First-principles data

crystal, space group, system, theory, remark, result
WMoSe4, -, sheet, PBE0@PBE, -, valence band maximum below the vacuum level 5.76 eV
TiSn₂S₃Se₃, -, "two-dimensional crystal, uniaxially strained by +0.5% along a shortest lattice vector", HSE06 hybrid DFT, doubtful, EA 5.76 eV
Sr₂TiMnO₆, #123, "ordered, space group P4/mmm, 33% unlike pairs", DFT-LDA, doubtful, density of states within about 0.4 eV of the Fermi energy 0.139 states/eV per atom; spin polarization P close to the Fermi level 72.37 %
ordered Si₀.₅Ge₂.₅N₄, #166, strained +6.75% in shear between [112̄0] and [11̄00], DFT (PBEsol), -, ΔE vs. the undeformed cell 27.44 meV atom⁻¹; σ_shear 13.30 GPa